DFT results

compound, symmetry, theory, result
La₃Mo₁₄O₃₀, P1, r2SCAN+U, V/N 12 Å3/atom
C₈H₄N₁₆O₂, P2₁/c, r2SCAN+SOC, spin splitting of the valence band 0.00 meV; valence-band spin-splitting strength αv 0.00 eV Å; energy separation of the spin-split conduction bands 0.00 meV; conduction-band spin-splitting coefficient α 0.00 eV Å